Calculated properties

Q: What does r2SCAN meta-GGA give for Au3Si2Sr(100) surface (space group C2/m, #12) (t_film = 14.6 Å) (remark: doubtful)?
A: The density of states within about 0.2 eV of the Fermi level is 0.251 states/eV per atom.

Q: What does GAM give for a (10-10)-oriented slab of Ca3GaIn2Mg3 (with a thickness of about 14 Å, orientation given in the ordered crystal's own axes) (remark: doubtful)?
A: The density of states within about 0.2 eV of the Fermi level is 0.608 states/eV per atom.

Task: estimate the r2SCAN+rVV10 result for Cu2MgSc(10-10) surface (space group P63/mmc, #194) (t_film = 7.6 Å).
Answer: density of states within about 0.2 eV of the Fermi level 0.662 states/eV per atom

Q: What does DFT (PBEsol) give for Sc6SnZn5(010) surface (space group Cmmm, #65) (t_film = 21.3 Å)?
A: The density of states within about 0.2 eV of the Fermi level is 0.999 states/eV per atom.

Task: estimate the HSE06 hybrid DFT result for ScSe(11-20) surface (space group P-6m2, #187) (t_film = 9.0 Å).
Answer: density of states within about 0.2 eV of the Fermi level 0.290 states/eV per atom

Task: estimate the mBEEF result for B6HfV2(10-10) surface (space group P6/mmm, #191) (t_film = 18.2 Å).
Answer: density of states within about 0.2 eV of the Fermi level 0.377 states/eV per atom

Q: What does BEEF-vdW give for the (010) surface of SrZnGa2 (space group Cmcm) (10.6 Å film) (remark: doubtful)?
A: The density of states within about 0.2 eV of the Fermi level is 0.392 states/eV per atom.

Task: estimate the HSE06 hybrid DFT result for Al3HfPd4(11-20) surface (space group R-3m, #166) (t_film = 4.4 Å).
Answer: density of states within about 0.2 eV of the Fermi level 0.464 states/eV per atom

Task: estimate the DFT (PBEsol) result for CoNiCuAl (space group F-43m).
Answer: density of states within about 0.2 eV of the Fermi level 0.775 states/eV per atom and mean Fermi velocity 2.503 10⁵ m/s

Task: estimate the DFT (PBEsol) result for a (110) film of Ca5PdAu4 (about 8 Å thick, with Li for the outermost Au).
Answer: density of states within about 0.2 eV of the Fermi level 0.792 states/eV per atom

Task: estimate the r2SCAN meta-GGA result for the (10-10) surface of AgCuNiSn (space group R-3m) (5.0 Å film).
Answer: density of states within about 0.2 eV of the Fermi level 0.620 states/eV per atom

Task: estimate the r2SCAN+SOC result for MoSi2-type Au2Al (space group I4/mmm).
Answer: density of states within about 0.2 eV of the Fermi level 0.229 states/eV per atom and mean Fermi velocity 11.77 10⁵ m/s

Task: estimate the DFT (PBEsol) result for CuGa4Pt(101) surface (space group P4/mmm, #123) (t_film = 13.5 Å).
Answer: density of states within about 0.2 eV of the Fermi level 0.389 states/eV per atom

Task: estimate the vdW-DF3-opt2 result for the (10-10) surface of BaPdAg2Ga4 (space group R-3m) (6.3 Å film).
Answer: density of states within about 0.2 eV of the Fermi level 0.417 states/eV per atom

Q: What does optB86b-vdW give for HfZn8 (space group I4/mmm, #139)?
A: The density of states within about 0.2 eV of the Fermi level is 0.338 states/eV per atom.

Task: estimate the DFT-LDA result for CoNi3Pd(11-20) surface (space group R3m, #160) (t_film = 7.6 Å).
Answer: density of states within about 0.2 eV of the Fermi level 1.548 states/eV per atom, spin polarisation near the Fermi level -76.24 % and largest spin moment on one atom 1.909 μB

Q: What does BEEF-vdW give for Co2FeNi2Pt5 (space group P4/mmm, #123)?
A: The density of states within about 0.2 eV of the Fermi level is 1.110 states/eV per atom, the spin polarisation near the Fermi level is -58.80 % and the largest spin moment on one atom is 2.884 μB.

Task: estimate the r2SCAN+SOC result for the (100) surface of HfAsP (space group P4/nmm) (10.7 Å film) (remark: doubtful).
Answer: density of states within about 0.2 eV of the Fermi level 0.374 states/eV per atom

Q: What does DFT-LDA give for the (10-10) surface of ScAl2 (space group P63/mmc) (4.6 Å film)?
A: The density of states within about 0.2 eV of the Fermi level is 0.600 states/eV per atom.

Q: What does r2SCAN meta-GGA give for Cu3P2Y(001) surface (space group C2/m, #12) (t_film = 12.7 Å)?
A: The density of states within about 0.2 eV of the Fermi level is 0.175 states/eV per atom.

Q: What does DFT-LDA give for Ge2HfTa2(100) surface (space group P4/mbm, #127) (t_film = 6.9 Å)?
A: The density of states within about 0.2 eV of the Fermi level is 0.818 states/eV per atom.

Task: estimate the TASK result for Al3Ca2 (space group Fdd2, #43).
Answer: density of states within about 0.2 eV of the Fermi level 0.418 states/eV per atom

Task: estimate the mBEEF result for a (311)-oriented slab of Al2Au (ca. 13 Å thick, outermost aluminum exchanged for tin).
Answer: density of states within about 0.2 eV of the Fermi level 0.364 states/eV per atom

Task: estimate the vdW-DF2 result for Cu2NiSn4 (space group C2/m, #12).
Answer: density of states within about 0.2 eV of the Fermi level 0.357 states/eV per atom

Task: estimate the r2SCAN+SOC result for BiCaPd(100) surface (space group Pnma, #62) (t_film = 7.4 Å).
Answer: density of states within about 0.2 eV of the Fermi level 0.648 states/eV per atom

Task: estimate the HSE06 hybrid DFT result for SbSnTi(100) surface (space group Fddd, #70) (t_film = 8.2 Å).
Answer: density of states within about 0.2 eV of the Fermi level 0.502 states/eV per atom

Q: What does r2SCAN meta-GGA give for NiV8(100) surface (space group I4/mmm, #139) (t_film = 17.4 Å) (remark: doubtful: the cells may be in different spin or electronic states, so their differences needn't come from the stated change)?
A: The density of states within about 0.2 eV of the Fermi level is 1.202 states/eV per atom.

Task: estimate the DFT (PBEsol) result for CuPd2Ta(100) surface (space group I4/mmm, #139) (t_film = 3.8 Å).
Answer: density of states within about 0.2 eV of the Fermi level 1.234 states/eV per atom

Task: estimate the r2SCAN meta-GGA result for a (100)-oriented slab of Fe4Ni5Pd4 (thickness t ≈ 9 Å (ordered-cell indices), Co substitution at the outermost Fe sites).
Answer: density of states within about 0.2 eV of the Fermi level 0.603 states/eV per atom, spin polarisation near the Fermi level -61.31 % and largest spin moment on one atom 3.415 μB

Q: What does HSE12 give for AuY3Zn2(10-10) surface (space group P-3m1, #164) (t_film = 13.0 Å)?
A: The density of states within about 0.2 eV of the Fermi level is 0.645 states/eV per atom.

Q: What does HSE06+D3(BJ) give for a two-dimensional crystal of Br6MgSc2 (space group C2/m, #12) (1L)?
A: The density of states within about 0.2 eV of the Fermi level is 0.480 states/eV per atom.

Q: What does DFT (PBEsol) give for a (110)-oriented slab of GaIr2W (ca. 10 Å thick, outermost gallium exchanged for tin)?
A: The density of states within about 0.2 eV of the Fermi level is 0.590 states/eV per atom.